At the r2SCAN shifted to the HSE06 gap level, rock-salt NaH shows an E_onset (direct absorption, α = 10/μm) of 5.83 eV, a coefficient of direct absorption for 589 nm light of 0.00 per μm and a η_max of an ideal 0.5 μm thick solar cell (direct transitions only) of 0.0 %.
At the DFT-HSE06 level, RbNaNp2Br8 (space group P-1) shows a calculated bandgap of 3.2 eV.
At the DFT-HSE06 level, SrFeTeO6 (space group C2) shows a calculated bandgap of 1.6 eV.
At the r2SCAN+U+rVV10 level, TlMgTiCl6 (space group Cc) shows a Ti atomic magnetic moment μ(Ti) of 0.84 Bohr magnetons.
At the DFT-r2SCAN level, ScPdAs (space group P6_3mc) shows a CIE 1976 lightness of 74, a color coordinate a* of 0.00, a CIE b* of -2 and a CIELAB chroma of 2.
At the DFT-r2SCAN level, Ti6CP2 (space group P-62m) shows a wavelength of the reflectance dip of 460 nm and a reflectivity at the bottom of the spectral dip of 41 %.
According to DFT-r2SCAN, Rh2AuSi4 (space group R-3m) has an ε1 at 633 nm of -2.5 and an imaginary part of the dielectric constant at a wavelength of 633 nm of 9.6.
According to DFT-r2SCAN, Fe2Bi3 (space group R-3c) (remark: metallic, and in good metals electrons carry most of the heat) has a K/G of 1.82, a compressional wave velocity of 3.09 km s⁻¹, a shear-wave speed cs of 1.74 km s⁻¹, an average acoustic velocity of 1.94 km s⁻¹, a Debye temperature of 200 K and a κ_min of 0.44 W m-1 K-1.
At the DFT-HSE06 level, Cr3TeI6Br (space group P3m1) shows a calculated bandgap of 1.4 eV.
According to DFT-r2SCAN, Cs2KGa9 (space group I-4m2) has an occupation n_5p per Cs atom of 5.9, a barycentre of the filled part of the Cs 5p band referenced to the valence band edge Ev of -9.91 eV, an occupation n_3p per K atom of 6.0, a barycentre of the filled part of the K 3p band referenced to the valence band edge Ev of -15.74 eV, an occupation n_4s per Ga atom of 1.1 and a barycentre of the filled part of the Ga 4s band referenced to the valence band edge Ev of -6.16 eV.
At the r2SCAN shifted to the HSE06 gap level, (VO)2(SeO3)3 (space group P21/c) shows an E_onset (direct absorption, α = 1/μm) of 3.42 eV, a calculated blueshift of the absorption onset from the bandgap of 0.09 eV, an E_onset (direct absorption, α = 10/μm) of 3.59 eV, a coefficient of direct absorption for 589 nm light of 0.00 per μm and a η_max of an ideal 0.5 μm thick solar cell (direct transitions only) of 1.6 %.
According to DFT-r2SCAN, TiCu4Au (space group F-43m) has a Ti 3d projected DOS at the Fermi level (states/eV per Ti atom) of 1.98, a Cu 3d projected DOS at the Fermi level (states/eV per Cu atom) of 0.17 and an Au 5d projected DOS at the Fermi level (states/eV per Au atom) of 0.13.
According to DFT-r2SCAN, La2NCl3 (space group Ibam) has a Vzz at the La nucleus of -10.9 ×10²¹ V/m², an electric field gradient asymmetry η at the lanthanum nucleus of 0.61, a La quadrupolar coupling constant CQ (absolute value) of 54.2 MHz, a highest La NQR frequency of 11.2 MHz, a Vzz at the N nucleus of -0.68 ×10²¹ V/m² and an electric field gradient asymmetry η at the nitrogen nucleus of 0.07.
At the DFT-HSE06 level, FeAl2O4 (space group P1) shows a calculated minimum direct band gap of 3.23 eV.
According to DFT-r2SCAN, Fe2Ge3 (space group R-3c) has an ε1 at 633 nm of 20 and an imaginary part of the dielectric constant at a wavelength of 633 nm of 25.
According to DFT-r2SCAN, Mn3Cr3S8 (space group R-3m) has a calculated total gap width in the non-metallic spin channel of 1.55 eV.
According to DFT-r2SCAN, Zr2Ir5AlB2 (space group P4/mbm) has a mean net atomic charge of Zr from Bader analysis of 1.88 e, a mean net atomic charge of Ir from Bader analysis of -1.17 e, a mean net atomic charge of Al from Bader analysis of 2.12 e and a mean net atomic charge of B from Bader analysis of -0.02 e.
According to r2SCAN+U shifted to the HSE06 gap, MnIn(BF4)F2 (space group C2) has an index of refraction along b at a wavelength of 589 nm of 1.53, an index of refraction at 25° to the a-axis for a wavelength of 589 nm of 1.56 and a refractive index at 589 nm at 39° to the c axis of 1.57.
At the DFT-r2SCAN level, ordered Ta0.25Nb0.75Mn2 (space group P1) shows a mean net atomic charge of Ta from Bader analysis of 0.55 e, a mean net atomic charge of Nb from Bader analysis of 0.67 e and a mean net atomic charge of Mn from Bader analysis of -0.32 e.
According to r2SCAN+U, FrCrF4 (space group P-62m) has a paramagnetic Curie–Weiss temperature of -76 K.
According to r2SCAN+rVV10, Na2Sr3PaS6 (space group C2/m) has a CBM effective mass of 0.99 mₑ.
According to DFT-r2SCAN, Pd3Au2Zn2 (space group C2/m) has a Pd 4d projected DOS at the Fermi level (states/eV per Pd atom) of 0.33, an Au 5d projected DOS at the Fermi level (states/eV per Au atom) of 0.086 and a Zn 3d projected DOS at the Fermi level (states/eV per Zn atom) of 0.007.
According to DFT-r2SCAN, Ni2FeGe (space group P4/mmm) has a mean net atomic charge of Ni from Bader analysis of -0.20 e, a mean net atomic charge of Fe from Bader analysis of 0.43 e and a mean net atomic charge of Ge from Bader analysis of -0.03 e.
According to DFT-r2SCAN, Ag2CuSb (space group P4/mmm) has an ε1 at 633 nm of 1.3 and an imaginary part of the dielectric constant at a wavelength of 633 nm of 16.
At the r2SCAN+rVV10 level, Nb3SIBr6 (space group P3m1) shows an enthalpy of formation of -1.1 eV atom⁻¹.
According to DFT-r2SCAN, La2AgSn3 (space group Fmmm) has a volume per atom of 29 Å3/atom.
At the r2SCAN+rVV10 shifted to the HSE06 gap level, Zr3TeCl7 (space group P3m1) shows a refractive index for 589 nm light polarised normal to the c axis of 2.52 and a n (E ∥ c, λ = 589 nm) of 2.33.
At the DFT-r2SCAN level, LiLaZr2N4 (space group Cmcm) shows a CBM effective mass of 0.42 mₑ.
At the DFT-r2SCAN level, Ba4Zn2Ga (space group R-3m) shows a Zn atomic magnetic moment μ(Zn) of 0.16 Bohr magnetons and a Ga atomic magnetic moment μ(Ga) of -0.19 Bohr magnetons.
According to DFT-r2SCAN, Hf3Co2Rh (space group Cmmm) has an occupation n_5d per Hf atom of 3.1, a centre of gravity of the occupied Hf 5d states with respect to the Fermi energy of -2.79 eV, an occupation n_3d per Co atom of 7.7, a centre of gravity of the occupied Co 3d states with respect to the Fermi energy of -2.60 eV, an occupation n_4d per Rh atom of 8.2 and a centre of gravity of the occupied Rh 4d states with respect to the Fermi energy of -3.52 eV.
At the r2SCAN+rVV10 level, Na2YNpTe4 (space group P2/m) shows a volume per atom of 32 Å3/atom.
According to r2SCAN+rVV10, CoPtTe4 (space group P2/m) has an ε2 at 3 eV excluding the intraband (Drude) term of 13 and an ε2 at 5 eV excluding the intraband (Drude) term of 6.6.